Computed values

* trigonal Mo6 Ta2 Ti1 [P-31m, trigonal]: PET-MAD-S 1.6 (machine-learned potential) (remark: without LO-TO splitting) ω_max(Γ) 231 cm-1
* rhombohedral Sc4 Si1 Zn3 [R-3m, rhombohedral]: PET-OMat-S (machine-learned potential) (remark: without LO-TO splitting) ω_max(Γ) 292 cm-1
* tetragonal Mo1 Nb6 Ru1 [I4/mmm, tetragonal]: SevenNet-0 (machine-learned potential) (remark: without LO-TO splitting) ω_max(Γ) 190 cm-1
* Ti2VO4 [Fdd2]: r²SCAN (remark: doubtful; without LO-TO splitting) ω_max(Γ) 552 cm-1
* Mg3AgCu2 [P4/mmm]: MACE-MPA-0 (machine-learned potential) (remark: without LO-TO splitting) ω_max(Γ) 247 cm-1
* cubic Co1 Ni1 Ti1 Zn1 [F-43m, cubic]: PBEsol (remark: without LO-TO splitting) ω_max(Γ) 268 cm-1
* tetragonal Cd1 Cs1 Li1 Te2 [I-4m2, tetragonal]: PBEsol (remark: without LO-TO splitting) ω_max(Γ) 277 cm-1
* rhombohedral Cd4 S5 Zn1 [R3m, rhombohedral]: Stillinger-Weber (force field) (remark: without LO-TO splitting) ω_max(Γ) 441 cm-1
* CaCoSb2 [P4/nmm]: PET-OMat-S (machine-learned potential) (remark: without LO-TO splitting) ω_max(Γ) 226 cm-1
* rhombohedral Cu1 Rh4 Sc3 [R-3m, rhombohedral]: PBEsol (remark: without LO-TO splitting) ω_max(Γ) 272 cm-1
* Au2GaTe3 [Cc]: PBEsol (remark: without LO-TO splitting) ω_max(Γ) 200 cm-1
* Ni5Ge [Cmme]: PBEsol (remark: without LO-TO splitting) ω_max(Γ) 309 cm-1
* tetragonal Co1 Ni2 Pd1 [I-4m2, tetragonal]: PBEsol (remark: without LO-TO splitting) ω_max(Γ) 265 cm-1
* orthorhombic Cl3 Cs1 K2 [Immm, orthorhombic]: PET-MAD-S 1.6 (machine-learned potential) (remark: without LO-TO splitting) ω_max(Γ) 161 cm-1
* orthorhombic Hg2 S3 Zn1 [Cmc2_1, orthorhombic]: Stillinger-Weber (force field) (remark: without LO-TO splitting) ω_max(Γ) 437 cm-1
* rhombohedral Co1 Rh3 Ru3 [R3m, rhombohedral]: PBEsol (remark: without LO-TO splitting) ω_max(Γ) 273 cm-1
* orthorhombic Mo1 Ni5 Pt6 [Immm, orthorhombic]: PET-OMat-S (machine-learned potential) (remark: without LO-TO splitting) ω_max(Γ) 233 cm-1
* tetragonal Rb2 Sn1 Sr1 Te4 [I-42m, tetragonal]: SevenNet-0 (machine-learned potential) (remark: without LO-TO splitting) ω_max(Γ) 144 cm-1
* orthorhombic Co1 Fe5 Hf6 [Immm, orthorhombic]: r²SCAN (remark: without LO-TO splitting) ω_max(Γ) 238 cm-1
* tetragonal Br1 Cl2 Rb1 Sr1 [P4/mbm, tetragonal]: PBEsol (remark: without LO-TO splitting) ω_max(Γ) 234 cm-1
* tetragonal Ca1 Ge1 Pd2 Si1 [I4mm, tetragonal]: PBEsol (remark: without LO-TO splitting) ω_max(Γ) 339 cm-1
* hexagonal Al1 Cu11 [P-62m, hexagonal]: SevenNet-0 (machine-learned potential) (remark: without LO-TO splitting) ω_max(Γ) 288 cm-1
* monoclinic F4 Fe1 Mg1 [C2/c, monoclinic]: PET-OMat-S (machine-learned potential) (remark: without LO-TO splitting) ω_max(Γ) 460 cm-1
* orthorhombic Hg1 Mg1 S2 [Pna2_1, orthorhombic]: PBEsol (remark: without LO-TO splitting) ω_max(Γ) 349 cm-1
* tetragonal Ga5 Mn2 Ti1 [I4/mmm, tetragonal]: MACE-MPA-0 (machine-learned potential) (remark: without LO-TO splitting) ω_max(Γ) 231 cm-1
* V3WAl2C2 [P3m1]: PET-OMAD-S (machine-learned potential) (remark: without LO-TO splitting) ω_max(Γ) 699 cm-1
* tetragonal C1 N2 Ti6 [P4_2/mnm, tetragonal]: PBEsol (remark: without LO-TO splitting) ω_max(Γ) 700 cm-1
* monoclinic C4 Hf3 W1 [C2/m, monoclinic]: PBEsol (remark: without LO-TO splitting) ω_max(Γ) 704 cm-1
* tetragonal Ag5 Zr3 [P4/mmm, tetragonal]: EAM (force field) (remark: doubtful: it relaxed to a cell whose proportions differ from the given one's by over 8%; without LO-TO splitting) ω_max(Γ) 193 cm-1
* ScZrNi2 [Fm-3m]: PBEsol (remark: without LO-TO splitting) ω_max(Γ) 241 cm-1
* MgZn2S2Te [Imm2]: PET-OMat-S (machine-learned potential) (remark: without LO-TO splitting) ω_max(Γ) 334 cm-1
* monoclinic Ca1 O8 Ti2 W1 [C2/m, monoclinic]: PBEsol (remark: without LO-TO splitting) ω_max(Γ) 893 cm-1